Within RPBE on rescaled r²SCAN geometries, the Si-F complex (substitutional Si and off-center substitutional F on two Al sites) in Al (aluminium) (Fm-3m) (108-site supercell) (remark: not checked against measurements; takes r2SCAN's k-mesh correction, which is too large for this functional; may include binding to the vacancy beside F; only an order of magnitude, with no vibrational entropy) is found to have a log10 of the equilibrium pairing constant (the pairs' concentration over the product of the lone atoms', all per host atom, in dilute solution at 100 °C) of 1.9 and a log10 of the equilibrium pairing constant (the pairs' concentration over the product of the lone atoms', all per host atom, in dilute solution at 400 °C) of 1.6.

Within RPBE on rescaled r²SCAN geometries, the Mg_Cu + O_i defect complex in Cu (copper) (Fm-3m) (108-site supercell) (remark: not checked against measurements; only an order of magnitude, with no vibrational entropy) is found to have a log10 of the equilibrium pairing constant (the pairs' concentration over the product of the lone atoms', all per host atom, in dilute solution at 100 °C) of 10.7 and a log10 of the equilibrium pairing constant (the pairs' concentration over the product of the lone atoms', all per host atom, in dilute solution at 400 °C) of 6.3.